Computed values

* cubic InBiBa2O6 (Pn-3): r2SCAN B 130 GPa
* hexagonal Ga2CoHf6 (P-62m): r2SCAN B 127 GPa
* rhombohedral Mo2NbTi2 (R-3m): r2SCAN B 176 GPa
* cubic PtRhSr6Ba2 (Fm-3m): r2SCAN B 20.5 GPa
* Sc2ZrAu3 (P2/m): r2SCAN B 114 GPa
* rhombohedral Bi2SrK7B15O30 (R32): r2SCAN B 43.2 GPa
* tetragonal Al3CuAs2Se2 (P-4m2): r2SCAN B 73.9 GPa
* cubic GaAuHf6 (Pm-3): r2SCAN B 123 GPa
* triclinic Ag2BaSiTeSe3 (P1): r2SCAN+rVV10 B 33.4 GPa
* Ho5Rh3 (P63/mcm): r2SCAN B 82.7 GPa
* C22H27Cl2NPb (C2): r2SCAN+rVV10 B 12.9 GPa
* rhombohedral Sn4PdCo2 (R-3m): r2SCAN B 105 GPa